Calculated properties

diffusion of the pair of substitutional Sb and a vacancy on Si sites along the Σ5 (310)[001] symmetric tilt grain boundary in fluorite NiSi2 / DFT (PBEsol) (remark: not checked against measurements) / E_segr vs the same defect in bulk NiSi₂ (<0 = bound): -0.68 eV